{"formula": "double perovskite NbLa2LiO6", "case": "uniaxial [001] strain of +1%", "xc": "HSE06", "computed band gap [eV]": 5.14}
{"formula": "Pb2Al3MnY3", "sg": "P-62m", "xc": "optPBE-vdW", "energy of formation [eV/atom]": -0.41}
{"formula": "VMoCr2N4", "sg": "P-6m2", "case": "(0001) plane strained biaxially by -0.75%", "xc": "r2SCAN", "strain normal to the (0001) plane [%]": 0.358}
{"formula": "AuMn3N", "sg": "P-4m2", "case": "(110) plane strained biaxially by +3%", "xc": "r2SCAN", "lattice constant a [Å]": 4.094, "lattice constant c [Å]": 4.084, "density [g/cm³]": 9.128, "mean distance to the nearest neighbour [Å]": 2.200, "shortest distance from Au to its first shell of neighbours [Å]": 2.820, "longest distance from Au to its first shell of neighbours [Å]": 2.967}
{"formula": "C3Se8", "sg": "P-1", "case": "under an applied pressure of 1 GPa", "xc": "HSE06+D3", "computed smallest direct gap [eV]": 2.069}
{"formula": "Ba2CoB2O6", "sg": "R-3m", "case": "+3.6% biaxial strain in the (0001) plane, other dimensions held", "xc": "optB88-vdW", "spin polarisation near the Fermi level [%]": -99.96, "largest spin moment on one atom [μB]": 2.602}
{"formula": "Co5Pt2Fe2Mn", "sg": "P4mm", "xc": "optB88-vdW", "remark": "doubtful: it includes the strain energy of another functional's geometry", "energy of formation [eV/atom]": -0.01}
{"formula": "Ni2PtIr3", "sg": "P3m1", "xc": "PBEsol", "density of states within about 0.2 eV of the Fermi level [states/eV per atom]": 1.582, "spin polarisation near the Fermi level [%]": -32.30, "largest spin moment on one atom [μB]": 0.667, "orbital moment of the most magnetic element [μB]": 0.058}